Crystal; Symmetry; System; Method; Remark; Result
(1 0 3) ThCr2Si2-type BaNi2As2 surface; -; slab: large; RPBE; -; DFT-RPBE adsorption energy E_ads of F -1.512 eV
(11-20) hexagonal TiNbGa surface; P6_3/mmc; slab: large; RPBE; -; DFT-RPBE adsorption energy E_ads of F -2.003 eV
(10-10) hexagonal ZrTa2AlC2 surface; P6_3/mmc; slab: large; RPBE; -; DFT-RPBE adsorption energy E_ads of F -1.62 eV
Cu2HfIn; Fm-3m; (110) surface, slab: large; RPBE; -; DFT-RPBE adsorption energy E_ads of F -2.051 eV
(1 0 0) B1 lanthanum monotelluride surface; -; slab: large; RPBE; -; DFT-RPBE adsorption energy E_ads of F -2.05 eV
CoIr3; I4/mmm; (112) surface, slab: large; RPBE; -; DFT-RPBE adsorption energy E_ads of F 0.413 eV
(1 1 1) orthorhombic TiWB2 surface; Amm2; slab: large; RPBE; -; DFT-RPBE adsorption energy E_ads of F -1.343 eV
(0001) hexagonal hafnium lead carbide surface; P6_3/mmc; slab: large; RPBE; -; DFT-RPBE adsorption energy E_ads of F -2.63 eV
Ni2SiO4; Pnma; (100) surface, slab: large; RPBE; -; DFT-RPBE adsorption energy E_ads of F 0.545 eV
(1 1 1) orthorhombic Zr3Ga5 surface; Cmcm; slab: large; RPBE; -; DFT-RPBE adsorption energy E_ads of F -1.75 eV
Ti4ZnGa3; Fmmm; slab: large; RPBE; −2.02 eV and −2.21 eV on other faces; DFT-RPBE adsorption energy E_ads of F -1.61 eV
Sc3MgCu4; R-3m; slab: large; RPBE; -; DFT-RPBE adsorption energy E_ads of F -2.621 eV
(1 1 2) orthorhombic Pt2TiSi surface; Cmcm; slab: large; RPBE; -; DFT-RPBE adsorption energy E_ads of F -1.476 eV
RuIn2; P4/mmm; (100) surface, slab: large; RPBE; -; DFT-RPBE adsorption energy E_ads of F -0.406 eV
(0 1 0) orthorhombic Ti2ZnN surface; Cmcm; slab: large; RPBE; -; DFT-RPBE adsorption energy E_ads of F -1.253 eV
(10-10) hexagonal InMo3Te3 surface; P6_3/m; slab: large; RPBE; -; "DFT-RPBE adsorption energy E_ads of F -0.79 eV; NH2 adsorption energy (RPBE) 0.41 eV; RPBE-calculated ΔE_ads(F) − ΔE_ads(NH2) -1.20 eV"